DFT results

- HfTa2B2C2 (No. 166): r2SCAN meta-GGA surface energy of the most stable facet and termination in the C-rich limit 1.91 J m-2, work function Φ for the most stable facet and termination at the C-rich limit 3.77 eV
- HfTa2V2C4As (No. 194), rich: C: r2SCAN meta-GGA surface energy of the most stable facet and termination in the C-rich limit 0.99 J m-2, work function Φ for the most stable facet and termination at the C-rich limit 5.52 eV
- Zr2Nb2C3As (R-3m): r2SCAN meta-GGA surface energy of the most stable facet and termination in the C-rich limit 1.45 J m-2, work function Φ for the most stable facet and termination at the C-rich limit 5.53 eV
- Zr4Nb2C5As (P63/mmc), rich: C: r2SCAN meta-GGA surface energy of the most stable facet and termination in the C-rich limit 1.31 J m-2, work function Φ for the most stable facet and termination at the C-rich limit 5.53 eV
- Zr4PtC3 (No. 194), rich: C: r2SCAN meta-GGA surface energy of the most stable facet and termination in the C-rich limit 1.67 J m-2, work function Φ for the most stable facet and termination at the C-rich limit 4.07 eV
- Ti3Re2C4 (R-3m), rich: C: r2SCAN meta-GGA surface energy of the most stable facet and termination in the C-rich limit 2.27 J m-2, work function Φ for the most stable facet and termination at the C-rich limit 4.15 eV
- Hf12C8As3 (No. 193), rich: C: r2SCAN meta-GGA surface energy of the most stable facet and termination in the C-rich limit 1.80 J m-2, work function Φ for the most stable facet and termination at the C-rich limit 5.21 eV
- Ta3B2C2 (No. 187), rich: C: DFT (PBEsol) surface energy of the most stable facet and termination in the C-rich limit 3.08 J m-2
- Ta4AuC3 (No. 194), rich: C: r2SCAN meta-GGA surface energy of the most stable facet and termination in the C-rich limit 1.00 J m-2, work function Φ for the most stable facet and termination at the C-rich limit 4.42 eV
- Ti3C2As (No. 164): r2SCAN meta-GGA surface energy of the most stable facet and termination in the C-rich limit 1.19 J m-2, work function Φ for the most stable facet and termination at the C-rich limit 4.10 eV
- WMoC2 (P-6m2), rich: C: r2SCAN meta-GGA surface energy of the most stable facet and termination in the C-rich limit 3.79 J m-2, work function Φ for the most stable facet and termination at the C-rich limit 4.48 eV
- ZrTaC (C2/m): r2SCAN meta-GGA surface energy of the most stable facet and termination in the C-rich limit 2.21 J m-2, work function Φ for the most stable facet and termination at the C-rich limit 4.64 eV